Computed values

Task: estimate the r²SCAN with HSE06 band edges result for Bi on AlGaAs2(001) (remark: this method failed a lab check: a barrier's change between two contacts on one III–V crystal; this method failed a lab check: a barrier's change between two nitrides or other such compounds on Si or Ge).
Answer: electron barrier 0.76 eV and hole barrier 0.98 eV

Task: estimate the r²SCAN+rVV10 with HSE06 band edges result for Pm-3m TiTc(100) on P-3m1 SnS2(0001) (remark: this method failed a lab check: a barrier's change between two metals on one substrate).
Answer: electron barrier 0.48 eV and hole barrier 1.80 eV